PBEsol gives the band of the C-C stretch of CH3 bonded to C (mixed with the N-C stretch of CH3 bonded to N; 2 modes per cell) at the reacting site after the step N-H* + Hf(NEtMe)4 → N-Hf(NEtMe)3* + HNEtMe on α-cristobalite SiO2(101) with 4.9 NH2 per nm² (1.6 nm² cell) (remark: such values missed their lab check in r2SCAN+rVV10; one of several forms of this termination; the product may have lower forms) an intensity-weighted average harmonic wavenumber of 1005 1/cm.

ωB97M(2) with measured sublimation enthalpies and rev-vdW-DF2's formation energy of the solid predicts that the reaction Ru(EtCp)2(g) + Al(CH3)3(g) → RuAl(s) + 17/7 cyclo[C(CHCH3)CHCHCHCH](g) + 53/14 H2(g) (remark: the same calculation in ωB97M-V missed its lab check) has a change in enthalpy on reaction, ΔH, at 298 K of 3.56 eV.